formula & case & theory & peak restoring force on the MoBr group [eV/Å] & distance risen by the MoBr when the restoring force peaks [Å] & θ of ejected MoBr (from the normal, on clearing the surface) [degrees] & lateral center-of-mass kinetic energy of MoBr upon detachment from the surface [eV] & rovibrational kinetic energy of MoBr as it clears the surface [eV] & slab kinetic energy as MoBr clears the surface [eV] \\
\hline
surface obtained by adding 7.2 Br atoms per nm² to bare Mo(110) & recoil ejection of MoBr from the surface, outward-normal kick to the whole MoBr group incl. shared ligands, 10 Mo-Mo, 1 Mo-Br and 2 Br-Mo bonds to the surface, Mo 2.07 Å below the highest atom, 0.84 nm² cell, 0 K, single trajectory at 11.04 eV recoil & r2SCAN molecular dynamics & 5.33 & 0.890 & 61 & 0.19 & 0.33 & 2.83 \\